With DFT (PBEsol), we obtain for Mg on Zn's site in ZnTe in F-43m (neutral) a d_Mg–Te (4 nearest Te) of 2.74 angstrom and a radial force constant kr between Mg and each of its 4 nearest Te neighbours of 3.9 eV/Å².